First-principles data

RPBE at r2SCAN's lattice gives Cl on Te's site next to P on Te's site in zinc-blende CdTe in F-43m (charge 0, Cs symmetry) an average P–Cd bond length (4 bonds of the defect P, 64-site supercell, single k-point) of 2.510 angstrom and an average Cl–Cd bond length (3 bonds of the defect Cl, 64-site supercell, single k-point) of 2.817 angstrom.